Simulation summary

HSE06 run on α-GaN, Li_Ga–Sn_Ga pair, in its lowest form at each charge (remark: the spin is unsure; not checked against measurements) finished: relaxation volume (charge +1, Fermi level at the valence band top) = 9.4 Å³, relaxation volume (charge +1, Fermi level at the conduction band bottom) = 15.5 Å³, slope of the formation energy with tensile biaxial strain in the (001) plane (charge +1, Fermi level at the valence band top) = -208 meV/%, slope of the formation energy with tensile strain under uniaxial stress along [100] (charge +1, Fermi level at the valence band top, minimum over orientations) = -74 meV/%, slope of the formation energy with tensile strain under uniaxial stress along [100] (charge +1, Fermi level at the valence band top, maximum over orientations) = -63 meV/%
r2SCAN+rVV10 run on Si–Co–Si-terminated CoSi2(111) dosed from the pristine state to 24.6 adsorbed O per nm², 1.10 nm² cell (remark: a rebuilt layer, which a real surface needn't reach; from a provisional projection; the slab may be too thin) finished: mean ICOHP of the intact back bonds to Co before the modification (surface Si bonded to 1 O of the added atoms) = -1.81 eV, mean ICOHP of the intact back bonds to Co after the modification (surface Si bonded to 1 O of the added atoms) = -2.29 eV
HSE06 run on HfSiO4 (I41/amd), Sn_Hf, charge -1, spin 1/2, about D2d symmetry, nucleus: O with 1 Si at 1.61 Å, 1 Hf at 2.17 Å and 1 Sn at 2.20 Å, 2.2 Å from the atom with the most spin, mean of 4 alike (remark: this charge is never the stable one) finished: net p spin on the atom (in its PAW sphere) = 0.049 electrons
RPBE run on diffusion of the pair of substitutional Sn and a vacancy on Cu sites along the (211) twin boundary in θ-CuAl2 (remark: not checked against measurements; the defect's lowest form includes an antisite, and might come apart) finished: segregation energy from the same defect in bulk CuAl2 (negative if bound) = -0.53 eV